Q: What does r2SCAN meta-GGA give for orthorhombic CuPO4 (Pnma) (remark: elastically unstable)?
A: The 44 component of the elastic stiffness tensor in Voigt notation is -18.5 GPa, the 55 component of the elastic stiffness tensor in Voigt notation is 29.2 GPa and the 66 component of the elastic stiffness tensor in Voigt notation is -5.5 GPa.